| Formula | Case | Functional | Remark | Vertical ionization potential [eV] | Vertical electron affinity (VEA) [eV] | Adiabatic EA [eV] | Anion VDE [eV] |
|---|---|---|---|---|---|---|---|
| gaseous BFI | name: fluoroiodoboron | r2SCAN-D4//ωB97X-D3(BJ) | not checked against measurements | 8.87 | 0.77 | 1.70 | 2.94 |